{"formula": "Bi₁₂TiO₂₀", "sg": "No. 197", "xc": "DFT (r2SCAN)", "shortest Ti–O distance [Å]": 1.83, "shortest Bi–O distance [Å]": 2.08}
{"formula": "ZnAl2S4", "sg": "Fd-3m", "xc": "DFT (r2SCAN)", "shortest Zn–S distance [Å]": 2.33, "shortest Al–S distance [Å]": 2.41}
{"formula": "CoTc₂O₈", "sg": "No. 164", "xc": "r2SCAN+U+rVV10", "shortest Tc–O distance [Å]": 1.69, "shortest Co–O distance [Å]": 2.03}
{"formula": "BaYGa", "sg": "Cmcm", "xc": "r2SCAN+rVV10", "nearest-neighbour Ga–Ga distance [Å]": 2.66, "shortest Y–Ga distance [Å]": 3.03, "shortest Ba–Ga distance [Å]": 3.51}
{"formula": "Ta2CSe2", "sg": "P-3m1", "xc": "r2SCAN+rVV10", "shortest Ta–C distance [Å]": 2.23, "shortest Ta–Se distance [Å]": 2.61}
{"formula": "cubic perovskite strontium stannate", "xc": "DFT (r2SCAN)", "shortest Sn–O distance [Å]": 2.03, "shortest Sr–O distance [Å]": 2.87}
{"formula": "Cu4FeGe2S7", "sg": "C2", "xc": "DFT (r2SCAN)", "shortest Ge–S distance [Å]": 2.22, "shortest Cu–S distance [Å]": 2.27, "shortest Fe–S distance [Å]": 2.31}
{"formula": "KTlPbO2", "sg": "C2/m", "xc": "r2SCAN+rVV10", "shortest Pb–O distance [Å]": 2.16, "shortest Tl–O distance [Å]": 2.43, "shortest K–O distance [Å]": 2.57}
{"formula": "Cu₂NiSiO₅", "sg": "No. 12", "xc": "r2SCAN+U", "shortest Si–O distance [Å]": 1.61, "shortest Cu–O distance [Å]": 1.88, "shortest Ni–O distance [Å]": 2.04}
{"formula": "WC-type tungsten mononitride", "xc": "DFT (r2SCAN)", "shortest W–N distance [Å]": 2.19}
{"formula": "Ba₂O", "sg": "No. 129", "xc": "r2SCAN+rVV10", "shortest Ba–O distance [Å]": 2.44}
{"formula": "δ-TaN", "sg": "Fm-3m", "xc": "DFT (r2SCAN)", "shortest Ta–N distance [Å]": 2.20}